Q: What does PBEsol on rescaled r²SCAN geometries give for oxygen trapped by the boron vacancy in TaB2 in P6/mmm (O next to 1 B) (remark: not checked against measurements; the real crystal is probably full of vacancies, unlike this ideal one)?
A: The binding energy of interstitial oxygen to the vacancy excluding ZPE (positive for attraction) is 0.70 eV and the zero-point-corrected vacancy binding energy E_bind of interstitial O (ZPE from r2SCAN, positive when binding is favorable) is 0.73 eV.